DFT results

According to HISS, O-vacancy defect near the interface of an amorphous Al$_{2}$O$_{3}$ film on amorphous SiO$_{2}$ (d$_{int}$ = 2.1 Å (in a-Al$_{2}$O$_{3}$, from interface #1)) (remark: one site in one model; a metastable level in HSE06; an unsure charge correction; a lower structure may be missing; the same calculation in HSE06 missed its lab check) has an ε(+2/+1) − E$_{VBM}$, a-Al$_{2}$O$_{3}$ of 5.13 eV.